Simulation summary

Compound, Symmetry, Functional, Fermi-level density of states [per eV per atom]
covellite CuS, P63/mmc, r2SCAN, 0.28
ScZr4Pd5, No. 123, r2SCAN, 0.88
Sc5RuAl2, Pbam, r2SCAN, 0.66
Cu5GaSe6, Fmm2, r2SCAN, 0.69
CoRh5Zn4, No. 123, r2SCAN, 0.47
Ba2InBiSb, No. 11, r2SCAN+rVV10, 0.18
Ti2Ir6B, P4/mmm, r2SCAN, 0.33
YScPd4Ga2, No. 187, r2SCAN, 0.55
Sr4Ca3, No. 71, r2SCAN, 0.44
Cu6GaSi, No. 25, r2SCAN, 0.28
FeSi2, No. 12, r2SCAN, 0.31
ScCo3GeC, No. 191, r2SCAN, 0.25